r²SCAN gives RuIr2B2 (ruthenium iridium boride) (P6_3/mmc) a volume of 11 Å³ per atom.
r²SCAN gives the (1 0 -1) face of Sc2Hf3MoN6 (scandium hafnium molybdenum nitride) (C2/m) a surface energy of 1.6 J/m².
r²SCAN predicts that the (1 0 5) face of ThCoGe2 (thorium cobalt germanide) (Immm) (remark: on (105), next to Co) has a barrier to splitting adsorbed H2 in r2SCAN of 0.00 eV and a transition-state energy for splitting H2 in r2SCAN of -0.36 eV.
r2SCAN+rVV10 predicts that CsAlWSi2N5 (P3m1) has a density of 3.77 g/cm³, an energy above competing phases of 61 meV/atom and a states at Fermi level of 0.19 per eV per atom.